When gaseous InH (name: indium monohydride) is calculated with ωB97X-D3(BJ), the In–H separation is 1.838 Å.
When gaseous InH3(AsH3) (name: (arsine)trihydridoindium) is calculated with ωB97X-D3(BJ), the In–H distance (center to ligand) is 1.727 Å, the In–As separation is 2.801 Å, the θ_As-In-H is 96 degrees and the H-In-H bond angle is 119 degrees.
We ran ωB97X-D3(BJ) on gaseous InH(NEtMe)⁻ (singlet, anion of: (ethylmethylamido)hydridoindium) and found that its In–H distance (center to ligand) is 1.891 Å, its In–N separation is 2.153 Å and its θ_H-In-N is 93 degrees.
We ran ωB97X-D3(BJ) on gaseous InH3(OMe2) (name: (dimethyl ether)trihydridoindium) and found that its In–H distance (center to ligand) is 1.730 Å, its In–O separation is 2.358 Å, its θ_min(H–In–H) is 118 degrees, its ∠(H–In–H)_max is 121 degrees, its smallest ∠(H–In–O) is 93 degrees and its widest angle at indium between In–H and In–O bonds is 96 degrees.
When gaseous [InH2(OiPr)]2 is calculated with PBE0-D3(BJ), the In-H internuclear separation (center-ligand) is 1.717 Å, the In-O internuclear separation (center-ligand) is 2.157 Å, the IAO partial charge of the central In atom is 0.77 e, the q_Bader(In), central atom is 1.39 e and the intramolecular distance between the two central atoms is 3.344 Å.
We ran ωB97X-D3(BJ) on gaseous InHF2 (name: difluorohydridoindium) and found that its In–H separation is 1.677 Å, its In–F distance (center to ligand) is 1.938 Å, its F-In-F bond angle is 107 degrees and its θ_F-In-H is 126 degrees.
We ran ωB97X-D3(BJ) on gaseous InHEt2 (name: diethylhydridoindium) and found that its In–H distance (center to ligand) is 1.737 Å, its In–C distance (center to ligand) is 2.155 Å, its C-In-C bond angle is 120 degrees, its smallest ∠(C–In–H) is 119 degrees and its widest angle at indium between In–C and In–H bonds is 121 degrees.
When gaseous InHI2⁺ (doublet, cation of: hydridodiiodoindium) is calculated with ωB97X-D3(BJ), the In–H separation is 1.665 Å, the In–I distance (center to ligand) is 2.647 Å, the θ_H-In-I is 142 degrees and the I-In-I bond angle is 76 degrees.
When gaseous InH(OMe) (name: hydrido(methoxo)indium) is calculated with ωB97X-D3(BJ), the In–H distance (center to ligand) is 1.757 Å, the In–O separation is 1.994 Å and the θ_H-In-O is 113 degrees.
When gaseous InH2(NMe2) (name: (dimethylamido)dihydridoindium) is calculated with ωB97X-D3(BJ), the In–H distance (center to ligand) is 1.709 Å, the In–N separation is 2.008 Å, the H-In-H bond angle is 130 degrees and the θ_H-In-N is 115 degrees.
When gaseous InH2(iPr) is calculated with PBE0-D3(BJ), the In-H internuclear separation (center-ligand) is 1.736 Å, the In-C internuclear separation (center-ligand) is 2.181 Å, the IAO partial charge of the central In atom is 0.65 e and the q_Bader(In), central atom is 1.12 e.
We ran ωB97X-D3(BJ) on the gas-phase ligand exchange In(CH3)3 + AlH(CH3)2 → InH(CH3)2 + Al(CH3)3 and found that its interatomic distance R(In-H) of the newly created bond in the first product is 1.74 Å, its Mayer bond order of the first product's new indium–hydrogen bond is 0.93, its q_Hirshfeld(In) in product 1 is 0.55 e, its length of the new aluminum–carbon bond in the second reaction product is 1.96 Å, its second-product Mayer bond order for the newly created Al–C bond is 1.05 and its Al Hirshfeld charge (product 2) is 0.59 e.